[DD-PBE0 on HSE06 geometries] monoclinic hafnium oxide (P2₁/c), complex formed by a S atom occupying an O lattice site and a F atom occupying an O lattice site, charge 0, spin 1/2, on the O site with 3 Hf at a mean 2.08 Å and the O site with 3 Hf at a mean 2.08 Å, about C1 symmetry, nucleus: S with 4 Hf at 2.40 to 3.03 Å, 1 F at 2.63 Å and 2 O at 2.73 to 2.75 Å, part of the defect, 2.4 Å from the atom with the most spin (remark: this charge is never the stable one): quadrupole coupling eQVzz/h of ³³S = -7.06 MHz, net spin on the atom (in its Voronoi cell) = 0.018 electrons
[HSE06] diamond (carbon), substitutional S, charge -1, spin 1/2, about C2v symmetry, nucleus: S with 4 C at 1.71 to 1.80 Å, part of the defect and with the most spin (remark: probably depends on the cell's size): quadrupole coupling eQVzz/h of ³³S = 13.2 MHz, field-gradient asymmetry η = 0.73, net spin on the atom (in its Voronoi cell) = 0.267 electrons, net s spin on the atom (in its PAW sphere) = 0.007 electrons, net p spin on the atom (in its PAW sphere) = 0.133 electrons, net d spin on the atom (in its PAW sphere) = 0.069 electrons
[HSE06] alpha-quartz silica, complex formed by a Zr atom occupying a Si lattice site and a S atom occupying an O lattice site, charge +3, spin 1/2, about C1 symmetry, nucleus: S with 1 O at 1.58 Å and 1 Si at 2.34 Å, part of the defect and with the most spin (remark: the sign means little, as η is near 1): quadrupole coupling eQVzz/h of ³³S = 37.2 MHz, field-gradient asymmetry η = 0.99